Simulation summary

When the formation of NH2NH* and H* from N2H4* on the Ru(0001) slab with EtCp preadsorbed at a surface density of 1.9 nm⁻² (cell cross-section 1.59 nm^2) is calculated with optB88-vdW//rev-vdW-DF2 (remark: not checked against measurements), the reaction energy relative to isolated adsorbed species, without coadsorbate interactions is -0.91 eV.